| formula | space group | method | mass density [g/cc] | energy above the lowest-energy combination of other phases [meV/atom] | cohesive energy Ec [eV per atom] |
|---|---|---|---|---|---|
| Sr3La5Al4Hf4O24 | R3 | r2SCAN meta-GGA | 7.31 | 70 | 6.89 |